Within r2SCAN meta-GGA, an O atom (bonded to 3 Ga; 2.98 Å from the defect) at an O vacancy (charge 0; the missing O was bonded to 1 In and 3 Ga; nearest metals Ga at 1.5 Å, Ga at 2.0 Å, Ga at 2.4 Å, In at 2.5 Å and Ga at 3.2 Å) in a-In–Ga–Zn–O with cation ratio In:Ga:Zn = 1:4:1 (remark: such values missed their lab check; a learned potential made the glass) is found to have a ¹⁷O NMR quadrupolar coupling parameter C_Q of 5.14 MHz and an EFG asymmetry parameter η of 0.21.
The reaction Al-O + H2O → Al-OH + H-O of one molecule with one Al-O bond in amorphous LaAlO3 (at one 1.78 Å bond picked as typical, with the attacked Al bonded to 4 O, and the leaving O to 2 Al and 1 La at angles of 114° and 122° to the bond) was studied in rev-vdW-DF2 on r2SCAN+rVV10 geometries (remark: barely checked against measurements; a learned potential made the glass; probably about 0.2 eV too low, to judge by coupled cluster on molecules; the search is unsure in glasses with a metal), where its energy of the activated complex relative to the free gas and the bare glass equals 1.23 eV.
the gas-phase reaction [InMeCl2]2 → 2 InMeCl2 was studied in PBE0-D3(BJ), where its entropy of reaction, ΔS_rxn (T = 298 K, P = 1 bar) equals 186 J/(mol K).
He trapped at a vacancy of W in WC (P-6m2) (He next to 6 C and 8 W) was studied in r2SCAN meta-GGA, where its shortest helium-carbon distance equals 2.33 Å, its shortest helium-tungsten distance equals 2.77 Å and its He–vacancy distance (vacancy on the nearest ideal W site) equals 0.00 Å.